First-principles data

LAK on r2SCAN geometries gives an O atom (bonded to 2 Ga and 1 Zn; 3.96 Å from the defect) at interstitial H (charge -1; as a hydroxyl; nearest metals Zn at 2.5 Å, In at 2.5 Å, In at 2.6 Å, Zn at 2.6 Å and In at 3.6 Å) in amorphous InGaZnO4 of low density (5.24 g/cm³) (remark: such values missed their lab check; a learned potential made the glass; metals trap two of the electrons, and in HSE06 such forms are almost never as stable as charge +1; includes a lasting rearrangement of the glass) a ¹⁷O C_Q of 5.11 MHz.

HSE06 on r2SCAN geometries gives an O atom (bonded to 1 Ga and 2 Zn; 3.08 Å from the defect) at an O vacancy holding one H (charge +1; as H on metal; the missing O was bonded to 4 Zn; nearest metals Zn at 1.8 Å, Zn at 2.0 Å, Zn at 2.5 Å, Zn at 3.0 Å and Ga at 3.0 Å) in a-GaZnO (Ga:Zn = 1:2) (remark: such values missed their lab check; a learned potential made the glass) a ¹⁷O C_Q of 5.05 MHz.

HSE06 on r2SCAN geometries gives an O atom (bonded to 2 In, 1 Ga and 1 Zn; 3.27 Å from the defect) at an O vacancy holding two H (charge +2; as one H on metal and a hydroxyl; the missing O was bonded to 1 In, 1 Ga and 2 Zn; nearest metals In at 1.8 Å, Zn at 2.0 Å, Zn at 2.2 Å, Ga at 2.4 Å and Zn at 3.6 Å) in amorphous 2:1:1 indium-gallium-zinc oxide (remark: such values missed their lab check; a learned potential made the glass) a ¹⁷O C_Q of -3.27 MHz.

r²SCAN predicts that an O atom (bonded to 1 In, 1 Ga and 1 Zn; 3.91 Å from the defect) at an O vacancy holding one H (charge +1; as H on metal; the missing O was bonded to 3 In; nearest metals In at 2.1 Å, In at 2.1 Å, In at 2.1 Å, Ga at 3.5 Å and In at 3.8 Å) in amorphous 3:1:1 indium-gallium-zinc oxide (remark: such values missed their lab check; a learned potential made the glass) has a ¹⁷O C_Q of 4.03 MHz and an electric field gradient asymmetry parameter of 0.56.